According to r2SCAN, Sn2Pd9Ba3 in Immm, no. 71 has a small-sphere absorption in water over the 400–700 nm range of 20 μm²/μm³ and a small-sphere absorption in water over the 700–1350 nm range of 5.6 μm²/μm³.
According to r2SCAN, Y4RhCu3 in Pmm2 has a small-sphere absorption in water over the 400–700 nm range of 23 μm²/μm³ and a small-sphere absorption in water over the 700–1350 nm range of 5.7 μm²/μm³.
According to r2SCAN, AlMgY in Imma, no. 74 has a small-sphere absorption in water over the 400–700 nm range of 17 μm²/μm³ and a small-sphere absorption in water over the 700–1350 nm range of 6.0 μm²/μm³.
According to r2SCAN, RhCoW2 in P4/mmm, no. 123 has a small-sphere absorption in water over the 400–700 nm range of 9.0 μm²/μm³ and a small-sphere absorption in water over the 700–1350 nm range of 3.7 μm²/μm³.
At the r2SCAN level, GaPd6Ba2As in R-3m, no. 166 shows a small-sphere absorption in water over the 400–700 nm range of 19 μm²/μm³ and a small-sphere absorption in water over the 700–1350 nm range of 5.3 μm²/μm³.
At the r²SCAN+rVV10 level, 2H-NbTe2 shows a small-sphere absorption in water over the 400–700 nm range of 8.1 μm²/μm³ and a small-sphere absorption in water over the 700–1350 nm range of 4.5 μm²/μm³.
At the r2SCAN level, Al2ZnCr in I-4m2, no. 119 shows a small-sphere absorption in water over the 400–700 nm range of 12 μm²/μm³ and a small-sphere absorption in water over the 700–1350 nm range of 6.6 μm²/μm³.
At the r2SCAN level, GaRh4Mg2Ge in P4/mmm, no. 123 shows a small-sphere absorption in water over the 400–700 nm range of 17 μm²/μm³ and a small-sphere absorption in water over the 700–1350 nm range of 5.8 μm²/μm³.
According to r2SCAN, CaLa3Co in Pm-3m has a small-sphere absorption in water over the 400–700 nm range of 20 μm²/μm³ and a small-sphere absorption in water over the 700–1350 nm range of 6.8 μm²/μm³.
At the r2SCAN level, Ag2ZrMg in Fm-3m, no. 225 shows a small-sphere absorption in water over the 400–700 nm range of 25 μm²/μm³ and a small-sphere absorption in water over the 700–1350 nm range of 7.1 μm²/μm³.
According to r2SCAN, Sn3TiLa in P63/mmc, no. 194 has a small-sphere absorption in water over the 400–700 nm range of 12 μm²/μm³ and a small-sphere absorption in water over the 700–1350 nm range of 4.1 μm²/μm³.
At the r2SCAN level, Zn2Cu4Ni3 in C2/m, no. 12 shows a small-sphere absorption in water over the 400–700 nm range of 19 μm²/μm³ and a small-sphere absorption in water over the 700–1350 nm range of 5.1 μm²/μm³.
At the r2SCAN level, NbNi3Ga2 in P4/mmm shows a small-sphere absorption in water over the 400–700 nm range of 17 μm²/μm³ and a small-sphere absorption in water over the 700–1350 nm range of 6.9 μm²/μm³.
At the r2SCAN level, La3N2S in P-3m1, no. 164 shows a small-sphere absorption in water over the 400–700 nm range of 5.2 μm²/μm³ and a small-sphere absorption in water over the 700–1350 nm range of 24 μm²/μm³.
According to r2SCAN, Fe3Mo2B2 in Cmmm, no. 65 has a small-sphere absorption in water over the 400–700 nm range of 11 μm²/μm³ and a small-sphere absorption in water over the 700–1350 nm range of 4.5 μm²/μm³.
According to r2SCAN, Pd2W in Immm, no. 71 has a small-sphere absorption in water over the 400–700 nm range of 9.3 μm²/μm³ and a small-sphere absorption in water over the 700–1350 nm range of 3.4 μm²/μm³.